Computed values

AM05 predicts that Mn2CuGe [P4/mmm] (spins parallel) has a net moment of 1.3 μB/atom.
optB88-vdW predicts that Co3Pd2 [P4/mmm] has a net moment of 1.2 μB/atom.
vdW-DF-cx predicts that BaLaMn2S5 [P4/mmm] (-0.75% biaxial strain parallel to (001)) has a net moment of 0.9 μB/atom.
PBEsol+SOC predicts that Fe3CoPt2 [P2/m] (-2.4% biaxial strain parallel to (010)) has a net moment of 1.8 μB/atom.
GGA-PBEsol gives BaNiBiO6 [P312] a net moment of 0.1 μB/atom.
HSE gives RbPrSe2 [R-3m] (+0.8% biaxial strain parallel to (10-10)) a net moment of 0.5 μB/atom.
LDA predicts that LaCrCl2F4 [I4/mmm] has a net moment of 0.4 μB/atom.
MGGAC predicts that Co7Pd2 [P-62m] has a net moment of 1.5 μB/atom.
HSE12 gives Ta7Co [I4/mmm] a net moment of 0.1 μB/atom.
GGA-PBEsol gives MoCo5 [Cmmm] a net moment of 0.7 μB/atom.
GGA-PBEsol gives MnCu3Te4 [P-43m] a net moment of 0.3 μB/atom.
LDA gives CrRh2Se4 [C2/m] (parallel magnetic moments) a net moment of 0.3 μB/atom.
PBEsol+SOC gives Nb4Mn4Ni4Tl3Ga [P-43m] (remark: not the ground state) a net moment of 0.4 μB/atom.
GGA-PBEsol gives FeMn2Pt3 [P3m1] (remark: not the ground state) a net moment of 1.8 μB/atom.
HSE predicts that rock-salt neptunium monosulfide ((001)-plane biaxial strain: +2.4%, cell clamped out of plane) (remark: doubtful: the cells may be in different spin or electronic states, so their differences needn't come from the stated change) has a net moment of 2.1 μB/atom.
HISS predicts that Sc4TiCd5 [P4/mmm] has a net moment of 0.1 μB/atom.